Computed values

1. CaYCu4 (space group F-43m): MACE-MPA-0 (machine-learned potential) (remark: without LO-TO splitting) highest Γ-point phonon frequency 178 1/cm
2. Ca-Ir-Zn compound Ca<sub>2</sub>IrZn<sub>6</sub> (space group P-3m1): SOGGA ΔH<sub>f</sub> -0.25 eV/atom
3. GePbSi<sub>2</sub>C<sub>3</sub>Sn (space group Cm): r2SCAN-L (remark: doubtful: it includes the strain energy of another functional's geometry) ΔH<sub>f</sub> 0.60 eV/atom
4. Ti-Rh-Ag compound Ti<sub>4</sub>RhAg (space group P4/mmm): PBEsol ab-plane ρ × λ 13.44 10⁻¹⁶ Ω m², product of resistivity and electron mean free path along the c direction 21.77 10⁻¹⁶ Ω m², Poisson's ratio (Voigt–Reuss–Hill average) 0.304, v<sub>L</sub> (polycrystal) 5.756 km s⁻¹, speed of sound (shear waves, polycrystal) 3.052 km s⁻¹, Debye temperature derived from elastic moduli 404.4 K
5. Ba4SnSiS8 (space group Pm): PBEsol bulk modulus B 31 GPa
6. GeSi4C5 (space group R3m): r2SCAN (remark: without LO-TO splitting) highest Γ-point phonon frequency 937 1/cm
7. Mg3Mn3Se4Te2 (space group P3m1), +3% biaxial strain in the (0001) plane, other dimensions held: PBEsol (remark: not the ground state; without LO-TO splitting) highest Γ-point phonon frequency 283 1/cm
8. Ag-Al compound Ag<sub>5</sub>Al (space group P4/mmm), uniaxial strain ∥ [100]: +1.5%, transverse dimensions constant: PET-OMAD-S (machine-learned potential) elastic strain energy 1.653 meV per atom, uniaxial tensile stress (negative in compression) 2.149 GPa
9. Ga2S2Te (space group I41md), +0.75% biaxial strain in the (110) plane: PBEsol elastic strain energy 0.456 meV per atom, ⟨σ<sub>∥</sub>⟩ (tension positive) 0.381 GPa
10. Mg<sub>2</sub>ZnAs<sub>2</sub> (magnesium zinc arsenide) (space group P3m1): N12-SX computed minimum direct band gap 1.431 eV
11. MgYAu2Cd2 (space group P-3m1), +0.5% biaxial strain in the (0001) plane: LDA+SOC electronic DOS in a window of about ±0.2 eV centered on the Fermi energy 0.486 states/eV per atom
12. Hf-Zn-Ga compound HfZnGa<sub>2</sub> (space group P4/mmm): PBEsol ρ(300 K) 8.4 μΩ·cm
13. silver plumbite (Ag<sub>2</sub>PbO<sub>2</sub>) (space group C2/c): PBEsol mean clamped-ion dielectric constant 8.292, mean long-wavelength refractive index 2.880
14. ordered RuGa<sub>0.5</sub>Al<sub>0.5</sub> (space group P4/mmm): PBEsol ΔH<sub>f</sub> -0.47 eV/atom
15. AgHg<sub>2</sub>InSe<sub>2</sub>S<sub>2</sub> (space group Cm): r2SCAN average distance between S and its 4 nearest neighbours 2.604 Å, average distance between Se and its 4 nearest neighbours 2.613 Å
16. Zn-Zr-Ni compound ZnZrNi<sub>2</sub> (space group P4/mmm), keeping the MgZrNi<sub>2</sub> lattice: r2SCAN average nearest-neighbor distance ⟨d<sub>NN</sub>⟩ 2.684 Å, average distance from the Zn site to its 14 nearest neighbors 2.858 Å
17. Si<sub>5</sub>C (space group Imm2): PBEsol a-axis lattice constant 3.535 Å, unit-cell parameter b 10.80 Å, unit cell dimension c 5.086 Å, volumetric mass density 2.606 g/cm^3, average nearest-neighbor distance ⟨d<sub>NN</sub>⟩ 2.057 Å, shortest bond length from Si to its first coordination sphere 1.902 Å
18. NaAuH<sub>2</sub> (sodium gold hydride) (space group R-3m): LDA (remark: doubtful: it relaxed to a cell whose proportions differ from the given one's by over 8%) lowest optical phonon frequency at Γ (imaginary shown as negative) 164.4 1/cm
19. Nb-Co-Ir compound Nb<sub>4</sub>Co<sub>3</sub>Ir (space group I4/mmm), [110] axis strained uniaxially by -4.5%: r2SCAN strain averaged over the two transverse directions 2.097 %
20. Pt-Cd-Ga compound Pt<sub>2</sub>CdGa (space group P4/mmm): PBEsol computed bandgap energy 0.00 eV
21. cinnabar mercury telluride, +2% equibiaxial strain in (11-20), other strain components zero: PET-OMAD-S (machine-learned potential) elastic strain energy 5.065 meV per atom, ⟨σ<sub>∥</sub>⟩ (tension positive) 1.278 GPa
22. LiCuGa<sub>2</sub>Se<sub>3</sub>S (space group Cm): r2SCAN+D3(BJ)-ATM (remark: doubtful) hole conductivity effective mass (directional harmonic mean) 0.514 m0
23. Zr<sub>3</sub>S<sub>5</sub>Te (space group P3m1): r2SCAN+D3(BJ) (remark: without LO-TO splitting) highest Γ-point phonon frequency 342 1/cm
24. Rh-Ni-Al compound RhNi<sub>2</sub>Al<sub>3</sub> (space group P-3m1): PBEsol c<sub>33</sub> 348.8 GPa, c<sub>44</sub> 45.97 GPa, intraband plasma frequency ω<sub>p</sub> (isotropic average) 6.226 eV, in-plane Drude plasma frequency 6.152 eV, Drude ħω_p (c-axis component) 6.371 eV, ρ × λ (directional average) 8.032 10⁻¹⁶ Ω m²
25. ordered In<sub>0.5</sub>Al<sub>0.5</sub>BP<sub>2</sub> (space group Pmm2): PBEsol average volume per atom 16.6 Å^3/atom
26. KBeAs (potassium beryllium arsenide) (space group P-6m2): HSE06 ΔH<sub>f</sub> -0.48 eV/atom
27. Ta3Mn3Ir3Al2Tl (space group Imm2), -0.75% biaxial strain in the (001) plane: r2SCAN+rVV10+SOC elastic strain energy 2.038 meV per atom, ⟨σ<sub>∥</sub>⟩ (tension positive) -3.011 GPa
28. ordered Sc<sub>0.5</sub>In<sub>0.5</sub>N (space group I4<sub>1</sub>/amd), under 5 GPa pressure: r2SCAN a-axis lattice constant 4.566 Å, unit cell dimension c 9.069 Å, volumetric mass density 6.596 g/cm^3, average nearest-neighbor distance ⟨d<sub>NN</sub>⟩ 2.232 Å, shortest bond length from In to its first coordination sphere 2.284 Å, distance from In to its farthest first-shell neighbor 2.320 Å
29. Ta-Pt compound TaPt<sub>2</sub> (space group Cmcm), [100] axis strained uniaxially by -1.5%: PBEsol (remark: without LO-TO splitting) highest Γ-point phonon frequency 189 1/cm
30. MnIrCoGe (space group F-43m): HSE06 ΔH<sub>f</sub> -0.47 eV/atom
31. ZrNb<sub>3</sub>Al<sub>2</sub>C<sub>2</sub> (zirconium niobium aluminum carbide) (space group P3m1): optB88-vdW ΔH<sub>f</sub> -0.63 eV/atom
32. Hf-Nb-Zn-In compound Hf<sub>4</sub>Nb<sub>4</sub>ZnIn (space group Cmmm): BEEF-vdW ΔH<sub>f</sub> -0.08 eV/atom